Q: What does HSE06 hybrid DFT give for Cu$_2$GeF$_8$ (C2/m, no. 12)?
A: The computed smallest valence-to-conduction band separation at the same k-point is 5.10 eV.

Task: estimate the r2SCAN meta-GGA result for YWO$_4$Br (P$\bar{1}$, no. 2).
Answer: m$_e$* at 21° from b 1.4 m₀, CB effective mass m$_e$* at 18° from the a* direction 1.8 m₀ and m$_e$* at 15° from [011] 2.2 m₀

Q: What does r2SCAN meta-GGA give for RhZnAl$_4$ (I4$_1$/amd, no. 141)?
A: The mean Bader basin volume V$_{Bader}$ of Rh is 36.2 Å³, the mean Bader basin volume V$_{Bader}$ of Zn is 27.1 Å³ and the mean Bader basin volume V$_{Bader}$ of Al is 9.6 Å³.

Q: What does r²SCAN+rVV10 give for C$_9$H$_8$ClNO$_3$ (P$\bar{1}$, no. 2)?
A: The ΔH$_f$ is -0.24 eV atom⁻¹.